Calculated properties

We ran DFT (PBEsol) on Al₃Pd₂Y (P6/mmm) ((101̄0)-plane biaxial strain: +3%, cell clamped out of plane) and found that its wavenumber of the lowest-lying optical phonon at the Brillouin zone centre (negative if imaginary) is 107.1 cm-1. We ran hybrid DFT (HSE06) on LuCoIrGe2 (I-4m2) (+1.5% biaxial strain in the (001) plane, other dimensions held) and found that its wavenumber of the lowest-lying optical phonon at the Brillouin zone centre (negative if imaginary) is 89.94 cm-1. We ran DFT (PBEsol) on TiV2Co6Sn3 (Immm) (at 8 GPa) and found that its mean atomic volume is 13 Å³ per atom. We ran PET-OMAD-S (machine-learned potential) on Cu₄As (I4/m) (uniaxial [110] strain of -2.4%) and found that its wavenumber of the lowest-lying optical phonon at the Brillouin zone centre (negative if imaginary) is 105.7 cm-1.